Calculated properties

P-4m2 CdZnTe2(112) [zincblende (110)] on Pnnm FeSe2(101) by r2SCAN+rVV10 -> work of separation 0.208 J/m², shortest distance across 2.88 Å, interface dipole 0.0852 eV